## (11-20)-oriented InAl3P2Sb2 surface (#160), 10.5 Å film
hybrid DFT (HSE06) results
electron affinity (EA): 4.16 eV

## ZrSn4S10, P_{S} defect (site 2 of 5) in a sheet, 1 in 20
hybrid DFT (HSE06) results
remark: doubtful
electron affinity (EA): 5.78 eV

## Lu2O3 (R-3c), (10-11) surface, 9.2 Å film
N12 results
electron affinity (EA): 2.01 eV
experimental value: Lu2O3 (Ia-3): electron affinity 2 eV

## Na2Li2PbSb2, slab cut parallel to the (10-11) plane, about 8 Å thick (on the ordered crystal's own axes), with Cu for the outermost Li
hybrid DFT (HSE06) results
electron affinity (EA): 3.43 eV

## (110)-oriented ordered MgS0.5Se0.5 surface (#122), 12.3 Å film
DFT (r2SCAN) results
electron affinity (EA): 2.92 eV

## (100)-oriented Pb4SnSe2Te3 surface (#44), 8.9 Å film
r2SCAN+rVV10 results
electron affinity (EA): 3.77 eV

## ZnTiO3 (Cmc21), (010) surface, 20.5 Å film
hybrid DFT (HSE06) results
electron affinity (EA): 3.04 eV

## PtSnSe, slab cut parallel to the (100) plane, about 9 Å thick, with Si for the outermost Sn
HISS results
electron affinity (EA): 4.63 eV

## (100)-oriented α-TeO2 surface (#92), 7.3 Å film
mBEEF results
electron affinity (EA): 2.86 eV

## (010)-oriented CsHS2O7 surface (#2), 7.6 Å film
hybrid DFT (HSE06) results
electron affinity (EA): 1.83 eV

## (100)-oriented ordered HgSe0.2Te0.8 surface (#82), 20.3 Å film
DFT (r2SCAN) results
electron affinity (EA): 4.64 eV

## Ga3SeS2, Cd_{Ga} defect (site 4 of 6) in a sheet, 1 in 18
DFT (r2SCAN) results
electron affinity (EA): 5.55 eV

## (010)-oriented Cd2ZnSe3 surface (#44), 18.9 Å film
TASK results
electron affinity (EA): 3.54 eV

## ordered AuBr0.5I0.5, Cl_{I} defect in a sheet, 1 in 9
DFT (PBEsol) results
remark: doubtful
electron affinity (EA): 3.03 eV

## CsGaCl3 (P-1), (010) surface, 19.9 Å film
DFT (PBEsol) results
electron affinity (EA): 2.14 eV

## (100)-oriented Li2AcBS4 surface (#121), 15.8 Å film
DFT (r2SCAN) results
electron affinity (EA): 3.96 eV

## (100)-oriented Hg2ZnS3 surface (#36), 12.1 Å film
DFT (r2SCAN) results
electron affinity (EA): 4.61 eV

## (001)-oriented SrGeSe3 surface (#12), 9.4 Å film
DFT (PBEsol) results
electron affinity (EA): 3.56 eV

## CaFAt, sheet
HISS results
electron affinity (EA): 2.09 eV

## Zr2TiS4Se2 (Cm), sheet, 2 layers
DFT-LDA results
remark: doubtful
electron affinity (EA): 5.68 eV

## InAl4PSb4 (I-4), (100) surface, 19.2 Å film
hybrid DFT (HSE06) results
electron affinity (EA): 4.23 eV

## (110)-oriented ordered Mg0.5Zn0.5S surface (#122), 9.8 Å film
BLYP results
electron affinity (EA): 2.78 eV

## LiSnBr3 (P21/m), (010) surface, 4.3 Å film
MS-PBEl results
electron affinity (EA): 2.70 eV

## ZrSn2Se6 (#148), freestanding sheet, 2 layers
HSE06+D3 results
electron affinity (EA): 5.65 eV

## (100)-oriented orthorhombic BeSiN2 surface, 5.0 Å film
BEEF-vdW results
electron affinity (EA): 3.03 eV

## (11-20)-oriented NaGdSe2 surface (#166), 4.1 Å film
DFT (PBEsol) results
electron affinity (EA): 3.62 eV

## (110)-oriented Al2SiS surface (#122), 3.9 Å film
r2SCAN+D4 results
electron affinity (EA): 3.70 eV

## (100)-oriented MgPb6S7 surface (#12), 12.9 Å film
hybrid DFT (HSE06) results
electron affinity (EA): 2.98 eV

## (10-10)-oriented Li3PrSb2 surface (#164), 3.9 Å film
MGGAC results
electron affinity (EA): 2.91 eV

## Mg2Zn3S3Te2 (R3m), (11-20) surface, 6.1 Å film
MS1 results
electron affinity (EA): 3.03 eV

## (001)-oriented LiYF4 surface (#88), 10.7 Å film
r2SCAN+SOC results
electron affinity (EA): 1.33 eV

## GeO (#31), freestanding sheet, 1 layer
HISS results
electron affinity (EA): 2.56 eV